HfMn5O6 [P-6] by DFT-PBEsol (remark: not the ground state) → enthalpy of formation -1.51 eV per atom
CoIn3 [P42/mnm] by MS2 (remark: doubtful: it includes the strain energy of another functional's geometry) → enthalpy of formation -0.06 eV per atom
Ga2AlAs2Bi [I-4m2] by PBE+D3 → enthalpy of formation -0.24 eV per atom
manganese gold aluminum carbide (Mn6AuAlC2) [P4/mmm] by DFT-PBEsol → enthalpy of formation -0.13 eV per atom